Calculated properties

gas-phase dissociation CoCp(C2Me2)(CO)⁺ → Co(C2Me2)(CO)⁺ + Cp, C2Me2: 2-butyne / ωB97M-V//ωB97X-D3(BJ) (remark: not checked against measurements; the double hybrid and the other functionals disagree) / dissociation energy (T = 0 K) 2.68 eV
COOH adsorbed on Si-terminated ZrSi2(021) (c < a < b) / rev-vdW-DF2 (remark: this method missed its lab check) / E_form (ref. H2O(g), CH4(g), H2(g)) 0.91 eV
tetragonal MgF2, Sr substitutional on Mg, growth conditions chosen to minimise the dopant's formation energy, chemical potentials of -1.17 eV (Sr) and 0 eV (Mg) referenced to the elements / r2SCAN with HSE06 band edges (remark: not converged with the cell's size; not checked against measurements) / formation energy E_f of the defect with charge 0 for a Fermi level at the top of the valence band 1.62 eV / defect formation energy E^f for a mid-gap Fermi level 1.62 eV
α-cristobalite SiO2(101) with a single-silanol density of 4.9 nm⁻², reaction O-H* + AlH3(NEtMe2) → O-AlH2(NEtMe2)* + H2 (first ligand exchange), slab area 1.63 nm² per cell / HSE06-D3(BJ)//r2SCAN+rVV10 with a ωB97M-V cluster correction (remark: not checked against measurements) / ΔE_ads of the pre-reaction complex (negative when bound) -0.91 eV / reaction energy from separated reactants to separated products -2.22 eV / ΔE (separated reactants → adsorbed products, before desorption) -2.31 eV / gaseous product desorption energy 0.09 eV
the reaction SiH3F* → SiH2F* + H* on Co/Si-terminated CoSi2(110) / r2SCAN+rVV10//rev-vdW-DF2 (remark: the same calculation in rev-vdW-DF2 missed its lab check; it probably has a faster way to split; a reactant or product has no intact minimum) / transition-state level on the energy profile, with the gas-phase reactant as zero 0.06 eV
amorphous Hf2Si2O5N2, one H2O molecule, at one cell's bottleneck, in a ring of 3 Hf, 2 Si, 1 N and 4 O atoms, centred 1.84 Å from the nearest atom of the undisturbed glass, closest contact H to O 1.45 Å / rev-vdW-DF2 on r2SCAN+rVV10 geometries (remark: not checked against measurements; a learned potential made the glass; for the intact gas, which may also react with the glass) / ETS − E_gas for permeation (TS: highest point of the easiest path through the glass, gas: free-gas reference state) 1.53 eV / activation energy for diffusion, from the most stable site to the top of the easiest path through the glass 2.62 eV
Si diffusion along the Σ3 (111)[1-10] symmetric tilt grain boundary in fcc Al / r²SCAN (remark: this method missed its lab check) / Si_Al–V_Al pair migration barrier along [1-10] 0.68 eV / Si_Al–V_Al pair migration barrier along [11-2] 0.68 eV / silicon interstitial or interstitialcy migration barrier in the [1-10] direction 0.22 eV / silicon interstitial or interstitialcy migration barrier in the [11-2] direction 0.22 eV
CH2C* dissociation into CHC* + H* on ScSi(010) (Sc/Si termination, c < a < b setting) / r2SCAN+rVV10//rev-vdW-DF2 (remark: not checked against measurements) / reaction energy with each species adsorbed separately 0.18 eV
adsorption system of HCOOH on hydroxylated HfO2(001) (monoclinic phase), 7.6 bridging OH nm^-2, coverage 0.95 per nm², reacted: split into CHO2 (on Hf) and H (on O), 1 O-H bond opened / RPBE-D3//r2SCAN+rVV10 (remark: not checked against measurements; other products may be lower) / adsorption energy of the reacted state relative to the gas-phase molecule (negative if exothermic) -1.18 eV
pristine Cu(100), ordered monolayer of the sulfonic acid C10H5F17O3S (R-SO3H → RSO3* + ½ H2, R = 1H,1H,2H,2H-perfluorodecyl) / BEEF-vdW on rev-vdW-DF2 geometries (remark: this kind of calculation missed its lab check) / surface density that minimises the energy per adsorbed molecule (2.25, 2.63 and 3.16 compared) 2.63 molecules/nm²
single Hf adatom at a close-packed step of V(110) / transition-state theory on PBEsol (remark: the same calculation in r2SCAN+rVV10 missed its lab check on barriers; only a scale, as the barrier is under 3 kT) / terrace site-to-site jump frequency per path at 250 °C 1.4e+11 s⁻¹ / terrace site-to-site jump frequency per path at 400 °C 2.3e+11 s⁻¹
a Si vacancy with added 4 H near the interface of pseudomorphic Si0.5Ge0.5 on Si(001), 3.4 Å into the Si from interface 1 / HISS (remark: one site in one model; the defect moves or rebonds away from this site; not checked against measurements) / energy of reaction for passivation, with the atomic chemical potential fixed by H2 molecules and EF at the centre of the Si0.5Ge0.5 band gap (negative if energy is released) -3.74 eV
a-In-Zn-O (cation ratio In:Zn = 1:5), O atom (neighbours Zn at 1.96 Å (which has 4 O), Zn at 1.98 Å (5 O), In at 2.13 Å (5 O), Zn at 2.23 Å (4 O)), defect-free, melt-quenched sample 2, broadened by 1 eV, energy scale aligned to the experimental peak of ZnO / LAK with a full core hole on r2SCAN geometries (remark: such values missed their lab check; a learned potential made the glass) / O K-edge absorption onset at a cross section of 0.25 Mb 531.43 eV / centroid energy of the O K-edge absorption spectrum between 528 and 548 eV 538.58 eV / position of the 1st of 3 absorption peaks at the O K edge 532.8 eV / O K-edge photoabsorption peak location (no. 2 of 3) 534.5 eV / O K-edge absorption peak energy (3rd of 3 peaks) 544.0 eV
gaseous MnBr3, name: manganese tribromide / G0W0@ωB97X-D3(BJ)//ωB97X-D3(BJ) (remark: not checked against measurements) / binding energy of the occupied level numbered 7 from the HOMO, degenerate sets counted once 11.5 eV / binding energy of the occupied level numbered 8 from the HOMO, degenerate sets counted once 11.6 eV / binding energy of the occupied level numbered 9 from the HOMO, degenerate sets counted once 11.9 eV / binding energy of the occupied level numbered 10 from the HOMO, degenerate sets counted once 12.1 eV / binding energy of the occupied level numbered 11 from the HOMO, degenerate sets counted once 12.5 eV / binding energy of the occupied level numbered 12 from the HOMO, degenerate sets counted once 12.5 eV
amorphous In-Ga-Zn-O (In:Ga:Zn = 3:2:1), O atom (bonded to 1 In, 1 Ga and 2 Zn; 2.44 Å from the defect) at an O vacancy (charge +2; the missing O was bonded to 1 In and 2 Ga; nearest metals In at 2.3 Å, Ga at 2.3 Å, Ga at 2.4 Å, In at 2.9 Å and In at 3.4 Å) / HSE06 on r2SCAN geometries (remark: such values missed their lab check; a learned potential made the glass; includes a lasting rearrangement of the glass) / C_Q(¹⁷O) -4.01 MHz
pristine α-Al2O3(0001), band of the antisymmetric deformation of CH3 bonded to Si (mixed with the umbrella of CH3 bonded to N; antisymmetric deformation of CH3 bonded to N; 5 modes per cell) at the reacting site after the step SiMe2(NMe2)2 → SiMe2(NMe2)* + NMe2*, supercell cross-section 1.4 nm² / r2SCAN+rVV10 (remark: such values missed their lab check in r2SCAN+rVV10; other bonds also changed, which the equation doesn't show; the product may have lower forms) / lowest harmonic frequency in the band 1424 cm-1 / harmonic wave number of the uppermost mode in the band 1458 cm-1
elementary step Ni(PF3)4* → Ni(PF3)3* + PF3* on NiSi(111) (Ni/Si termination) precovered with 3.9 CH3 per nm², cell cross-section 1.54 nm^2 / rev-vdW-DF2 (remark: this method missed its lab check on clean surfaces' barriers; the barrier may be too high, as the path starts above the reactants' lowest state; the clean surface was searched harder than the layer) / transition-state destabilization relative to the clean surface, both energies referenced to the gas (positive = less stable) 0.49 eV
AlHI adsorbed on Al/Cu-terminated η2-CuAl (001) (b < c < a axis convention) / RPBE//rev-vdW-DF2 (remark: the same calculation in rev-vdW-DF2 missed its lab check) / E_f relative to Al(s) and HI(g) -1.42 eV
bare Si(111) reconstructed 2×2 with adatoms and rest atoms, C atom (in CH3In; bonded to 3 H and In) of reacted InMe3 (split into CH3In (on Si) and 2 × CH3 (on Si)), adsorption density 0.65 nm⁻² / PBEsol ΔSCF on r2SCAN+rVV10 geometries (remark: not checked against measurements; the real surface's full reconstruction is left out; other products may be lower) / C 1s XPS chemical shift vs. gas-phase In(CH3)3 (C bonded to 3 H and In) -1.25 eV
N on O's site near the interface of amorphous HfO2 on amorphous In3GaZn2O8, 0.5 Å into the amorphous HfO2 from interface 1, at a site bonded to 2 Hf + 1 In + 1 Zn / HSE (remark: one site in one model) / integrated spin density in charge state 0 1 Bohr magnetons / nearest-neighbor distance of the N atom, to Zn, charge state 0 2.043 Å / IAO atomic charge of N for the defect in charge state 0 -0.85 e / peak single-atom spin from Hirshfeld population analysis, on N, in the 0 charge state 0.63 Bohr magnetons
bilayer MgCl2 at 0° twist with the stacking sequence AbC AbC, bottom-up stacking notation, uppercase anions / optB86b-vdW (remark: not checked against measurements) / computed band gap 5.8 eV
one F atom on free-standing graphene with a four-atom hole (one C and its three neighbours) whose 6 rim atoms each carry one H / RPBE-D3(0) on r2SCAN+rVV10 geometries (remark: r2SCAN+rVV10 missed the one such barrier measured; only between two bound sites, not for getting free; leaving the opening costs more; partly strain, at r2SCAN+rVV10's lattice constant) / ΔE‡ for passage through the sheet (from the landing site) 0.64 eV / barrier to pass through the sheet from its deepest site 0.86 eV
bare Ni(111), ordered monolayer of the phosphonic acid C11H25O4P (R-PO(OH)2 → RPO3H* + ½ H2, R = 11-hydroxyundecyl), 4.81 molecules per nm², 1 per cell / rev-vdW-DF2 (remark: this kind of calculation missed its lab check; such changes were mostly too negative) / coating-induced work function change -0.70 eV
CuAl2 (I4/mcm, no. 140), free-standing 1.12 nm thick (101) film, 18 atomic layers thick, terminated on each side by Al 0.34 Å above the next Cu plane before relaxation, ordered top-side F adsorption at 4.3×10¹⁴ atoms/cm² / r²SCAN / relaxed interlayer spacing d_1,2 (layers numbered from the top) 0.303 Å / relaxed interlayer spacing d_2,3 (layers numbered from the top) 0.367 Å / relaxed interlayer spacing d_3,4 (layers numbered from the top) 1.094 Å
V_O in amorphous In-Ga-Zn-O (In:Ga:Zn = 3:1:1 at. ratio), 168-atom cell, configuration 7 / HSE06 (relaxed in HSE06) (remark: a learned potential made the glass; not checked against measurements; the RPA puts such levels lower in energy) / EC − ε(+2/0) with each charge state at its lowest-energy site -0.47 eV
OH-terminated MgO(111) with a bridging OH density of 13.1 nm⁻², F atom (bonded to 3 Mg of the surface; accepting an H bond from O) of reacted CF2 (split into CHFO (with OH from the slab, with no bond to the surface) and F (on Mg)), adsorption density 1.09 nm⁻² / r2SCAN ΔSCF on r2SCAN+rVV10 geometries (remark: not checked against measurements; other products may be lower) / chemical shift ΔEb of the fluorine 1s binding energy relative to fluorine bonded to carbon in CF2 vapour -6.75 eV / initial-state component of the F 1s binding energy shift with respect to F bound to C in gaseous CF2 -5.06 eV / F 1s core-level shift minus its initial-state part, relative to F bonded to C in gas-phase CF2 -1.69 eV
Ru(CH2CHCH2)2(cod) adsorbed on Ru(0001) precovered with 7.5 NH per nm², 1.59 nm² cell, cod: 1,5-cyclooctadiene / RPBE//rev-vdW-DF2 (remark: the same calculation in rev-vdW-DF2 missed its lab check on clean surfaces; the layer has a lower arrangement that the search missed) / E_ads (negative if bound) 0.48 eV
a-In-Ga-O (cation ratio In:Ga = 1:2), Ga atom (bonded to 5 O at 1.82 to 2.29 Å), defect-free, melt-quenched sample 3 / HSE06 on r2SCAN geometries (remark: such values missed their lab check; a learned potential made the glass; the sign means little, as η is near 1) / C_Q(⁷¹Ga) -24.3 MHz
diffusion of the pair of substitutional Cu and a vacancy on Ti sites along the Σ17 (410)[001] symmetric tilt grain boundary in rock-salt TiN / RPBE (remark: not checked against measurements) / segregation energy relative to the same defect in bulk TiN (negative = favourable) -1.53 eV
amorphous In-Ga-Zn-O (In:Ga:Zn = 4:2:3), In atom (neighbours O at 2.05, 2.06, 2.07, 2.09 and 2.52 Å; nearest metal Zn at 3.18 Å; 2.58 Å from the defect) at interstitial H (charge +1; as a hydroxyl; nearest metals In at 2.6 Å, In at 2.7 Å, In at 2.8 Å, In at 2.9 Å and Ga at 3.1 Å) / LAK ΔSCF on r2SCAN geometries (remark: not checked against measurements; a learned potential made the glass; without the cell's charged background, about 0.2 eV higher per unit of positive charge) / XPS chemical shift ΔEb of the In 3d level relative to its mean in the defect-free film 0.25 eV
zinc-blende SiGe (F-43m), P on Ge's site next to P on Si's site, an ordered alloy, charge 0, C3v symmetry / HSE06 at r2SCAN's lattice / mean phosphorus–silicon neighbour distance (3 neighbours), defect's P nearest to Si, 64-site cell, single-k-point sampling 2.258 Å / mean phosphorus–germanium neighbour distance (3 neighbours), defect's P nearest to Ge, 64-site cell, single-k-point sampling 2.348 Å
amorphous In-Ga-Zn-O (In:Ga:Zn = 2:1:3), Zn atom (bonded to 4 O at 1.89 to 2.20 Å), defect-free, melt-quenched sample 4 / HSE06 on r2SCAN geometries (remark: such values missed their lab check; a learned potential made the glass) / QCC C_Q for Zn-67 29.5 MHz